Calculated properties

crystal & symmetry & theory & result \\
\hline
Hf3TaRu4 & Im-3m & r2SCAN & G-modulus 100 GPa; E-modulus 261 GPa \\
ScTiO$_{3}$ & #148 & r2SCAN+U & density 4.17 g/cm³; energy relative to the most stable decomposition products 33 meV per atom \\